ωB97M-V/SMD//B3LYP-D4 gives aqueous Si-Sn scission with HF as the etching species (SiF3-SnH3 cluster for SiGeSn) (3 additional explicit H₂O, etchant at 1 mol L⁻¹, associative reaction path) (remark: this method missed its lab check) a G(reactant complex) − G(separated reactants) at 25 °C of 29.0 kJ/mol, a free energy of activation from the separated reactants to the first transition state at 25 °C (Si–F bond formation with 2 hydrogen transfers) of 35.1 kJ/mol, a ΔG(INT1, adduct) at 25 °C relative to separated reactants of 5.0 kJ/mol, a relative free energy of TS2 at 25 °C (Si-Sn cleavage, separated reactants taken as zero) of 59.6 kJ/mol, a Gibbs free energy change at 25 °C from the separated reactants to the second intermediate, with the bond broken and a new group bonded to the central atom of 48.3 kJ/mol and a ΔG(INT3) vs. separated reactants (bond broken, new group on the center, 25 °C) of 42.9 kJ/mol.
ωB97M-V/SMD//B3LYP-D4 gives the aqueous cleavage of the Sn-O bond of Sn(OH)3-OSi(OH)3 (a cluster model of a silicate of Sn) by acid hydrolysis with H3O⁺ (explicit solvation by 3 extra waters, 1 molar etchant, hydrolytic mechanism) (remark: this method missed its lab check; includes the metal's uptake of water; the metal may hold too few waters; forms with a further bridge, which can be much lower, were left out) a G(reactant complex) − G(separated reactants) at 25 °C of -42.9 kJ/mol, an activation free energy ΔG‡ for breaking the Sn-O bond at 25 °C (referenced to infinitely separated reactants) of 2.2 kJ/mol and a ΔG of the product complex vs. separated reactants (25 °C) of -8.3 kJ/mol.
r2SCAN-D4/SMD//B3LYP-D4 predicts that Si-N bond scission by aqueous HCl in Si(NHSiH3)2(OH)-NHSiH3 (a model cluster for Si3N4) (3 extra explicit H2O, [preassociated etchant] = 1 M, associative mechanism) (remark: this method missed its lab check) has a G(reactant complex) − G(separated reactants) at 25 °C of 5.4 kJ/mol, a Gibbs free energy of the first transition state (Si-Cl bond formation) relative to the separated reactants at 25 °C of 47.7 kJ/mol, a free energy of the adduct intermediate relative to the isolated reactants at 25 °C of 42.7 kJ/mol, a relative free energy of TS2 at 25 °C (Si-N cleavage, separated reactants taken as zero) of 52.2 kJ/mol and a ΔG of the product complex vs. separated reactants (25 °C) of 18.1 kJ/mol.
ωB97M-V/SMD//B3LYP-D4 predicts that aqueous-phase rupture of the Si–O linkage in Si(OSiH3)2F-OSiH3, a cluster mimicking SiO2, by HF2⁻ in the presence of NH4⁺ (3 extra explicit H2O, [preassociated etchant] = 1 M, associative mechanism) (remark: this method missed its lab check) has a G(reactant complex) − G(separated reactants) at 25 °C of 36.9 kJ/mol, a Gibbs free energy of the first transition state (Si-F bond formation) relative to the separated reactants at 25 °C of 46.5 kJ/mol, a free energy of the adduct intermediate relative to the isolated reactants at 25 °C of 11.5 kJ/mol, a relative Gibbs energy of TS2 (Si-O cleavage and H transfer, 25 °C, separated reactants = 0) of 53.7 kJ/mol and a ΔG of the product complex vs. separated reactants (25 °C) of 5.6 kJ/mol.
PBE0-D3(BJ)/SMD//B3LYP-D4 predicts that Si–N bond cleavage by HF together with H3O⁺ in the silicon nitride cluster model SiF3-N(SiH3)2 in aqueous solution (3 extra explicit H2O, [preassociated etchant] = 1 M, associative mechanism) (remark: this method missed its lab check) has a G(reactant complex) − G(separated reactants) at 25 °C of 37.2 kJ/mol, a relative Gibbs energy of TS1 (Si-F bond forming and H transfer, 25 °C, separated reactants taken as zero) of 53.9 kJ/mol, a ΔG(INT1, adduct) at 25 °C relative to separated reactants of 39.2 kJ/mol, a Gibbs free energy of the second transition state (H transfer) relative to the separated reactants at 25 °C of 40.3 kJ/mol, a ΔG(separated reactants → adduct Int2) at 25 °C of 7.3 kJ/mol and a G_rel of the 3rd TS (Si-N bond-breaking step, T = 25 °C, zero at isolated reactants) of 20.6 kJ/mol.
ωB97M-V/SMD//B3LYP-D4 predicts that aqueous-phase scission of the hafnium–oxygen bond in Hf(OH)3-OHf(OH)3 (a molecular model for HfO2) by the H2PO4⁻ ion (extra explicit waters: 3, etchant: 1 M, path: new group binds to the metal first) (remark: this method missed its lab check; includes the metal's uptake of water; the metal may hold too few waters; forms with a further bridge, which can be much lower, were left out) has a G(reactant complex) − G(separated reactants) at 25 °C of -57.6 kJ/mol, a G(first intermediate) − G(separated reactants) at 25 °C (intermediate with the bond intact and a new non-water group on the metal) of -79.8 kJ/mol, a Gibbs free energy of the second intermediate (bond intact, new non-water ligand on the metal) relative to the separated reactants at 25 °C of -129.3 kJ/mol, a ΔG(TS3, 2 H transfers) vs. separated reactants at 25 °C of -75.3 kJ/mol, a Gibbs free energy of the third intermediate (bond intact, new non-water ligand on the metal) relative to the separated reactants at 25 °C of -115.1 kJ/mol and a G(TS4) − G(separated reactants) for Hf-O cleavage at 25 °C of -56.2 kJ/mol.
PBE0-D3(BJ)/SMD//B3LYP-D4 gives Ge(SiH3)F2-H + H2O (aqueous Ge-H cleavage, SiGe cluster model) (extra explicit H2O: 3, medium: pure water, mechanism: associative) (remark: this method missed its lab check) a G(reactant complex) − G(separated reactants) at 25 °C of 21.0 kJ/mol, a relative Gibbs energy of TS1 (Ge-O bond forming and H transfer, 25 °C, separated reactants taken as zero) of 60.1 kJ/mol, a free energy of the adduct intermediate relative to the isolated reactants at 25 °C of 29.1 kJ/mol, a ΔG(separated reactants → TS2) for Ge–H bond cleavage with transfer of H at 25 °C of 106.7 kJ/mol and a ΔG of the product complex vs. separated reactants (25 °C) of 8.5 kJ/mol.
ωB97M-V/SMD//B3LYP-D4 gives aqueous In-N scission with HCl as the etching species (InCl2(H2O)-NH2 cluster for InN) (pathway with the new ligand coordinating to the metal first, 3 additional explicit waters, preformed etchant complex at 1 mol/L) (remark: this method missed its lab check; includes the metal's uptake of water; the metal may hold too few waters) a G(reactant complex) − G(separated reactants) at 25 °C of -60.9 kJ/mol, a Gibbs free energy of the first transition state (In-Cl bond formation) relative to the separated reactants at 25 °C of -34.5 kJ/mol, a Gibbs energy with respect to the infinitely separated reactants of the intermediate with the bond intact and a new group other than water coordinated to the metal at 25 °C of -68.3 kJ/mol, a relative free energy of TS2 at 25 °C (In-N cleavage, separated reactants taken as zero) of -18.9 kJ/mol and a ΔG of the product complex vs. separated reactants (25 °C) of -49.1 kJ/mol.